Simulation summary

| compound | space group | method | average Bader charge of Bi [e] | average Bader charge of Ge [e] | average Bader charge of O [e] |
|---|---|---|---|---|---|
| Bi2Ge3O9 | P63/m | DFT-r2SCAN | 2.06 | 2.49 | -1.29 |